Simulation summary

[a mean-field microkinetic model on r2SCAN+rVV10//rev-vdW-DF2 (worse than guessing on published processes)] thermal ALD Rh on Rh(111), pulse sequence [RhCl(CO)2]2 → HI → H2, doses: 10 Pa for 2 s then 100 Pa for 10 s then 100 Pa for 10 s, with 5 s purges (remark: this model missed its lab check; the model has no sink for the precursor's carbon, so any that stays limits growth; the slab's lower magnetic state isn't used; no growth of Rh; that may be false, as this functional puts deposition too far uphill): net areal density of Rh atoms added per cycle at 100 °C = 0.013 atoms/nm²